First-principles data

La₂ZnSnSe₅ (Cmc2₁, orthorhombic) | r2SCAN+rVV10 | mean Bader basin volume (La): 22.0 Å³ | mean Bader basin volume (Zn): 13.9 Å³ | mean Bader basin volume (Sn): 21.5 Å³ | mean Bader basin volume (Se): 30.3 Å³
CdSb2 (I4122) | r2SCAN+rVV10 | mean Bader basin volume (Cd): 25.1 Å³ | mean Bader basin volume (Sb): 34.6 Å³